DFT results

| Compound | Space group | Case | Theory | Work function φ [eV] |
|---|---|---|---|---|
| orthorhombic Pd₃Pt₄(010) surface | Immm | 9.8 Å thick film | HISS | 5.6 |
| cubic Ir₂Ba(001) surface | P4₃32 | 8.4 Å thick film | TASK | 2.8 |